Simulation summary

The 12 Ga atoms in amorphous phase of In-Ga-Zn-O with 4:1:1 cation stoichiometry (sample 6, generated by quenching, no defect introduced) was studied in DFT (r2SCAN) (remark: not checked against measurements; a learned potential made the glass), where its mean initial-state Ga 1s BE shift of the 9 atoms with 4 O nearest neighbors (vs. the overall Ga mean) equals 0.01 eV and its mean initial-state Ga 1s BE shift of the 3 atoms with 5 O nearest neighbors (vs. the overall Ga mean) equals -0.02 eV.